1. AlPtMg (Pnma), neutral Al self-interstitial, pure-element reservoirs, 24-atom supercell: r²SCAN formation energy 1.8 eV
2. ZnHg2SeTe2 (Cm): PET-OMat-S+D3(BJ) (machine-learned potential) bulk modulus 45 GPa
3. Fe2AlSi (P4/mmm), (110) surface, 11.8 Å film: MGGAC net magnetic moment 0.4 μB/atom
4. AlGaCuTa (Pmmm): HSE density of states within about 0.4 eV of the Fermi level 0.192 states/eV per atom